Simulation summary

| compound | space group | case | functional | atomic volume [Å^3/atom] |
|---|---|---|---|---|
| ordered Sn0.25Ge0.5Si0.25O2 | No. 47 | -1.5% biaxial strain in the (001) plane | rigid-ion Morse (force field) | 9.5 |
| GaAlNP | No. 8 | -1% biaxial strain in the (010) plane | PET-MAD-S 1.6 (machine-learned potential) | 14.8 |